DFT results

aqueous [Te(C6H4O2)(OH)2(H2O)] (square pyramidal, singlet, ligand bound by 2 phenolic O; ligand, in any protonation state: catecholate) was studied in B3LYP-D4/C-PCM with 12 explicit outer waters, where its mean bond length from Te to the ligand's phenolic O equals 2.087 Å, its mean bond length from Te to hydroxide equals 2.006 Å, its mean bond length from Te to water equals 2.681 Å, its number of hydrogen bonds donated to the outer waters equals 4 and its number of hydrogen bonds accepted from the outer waters equals 4.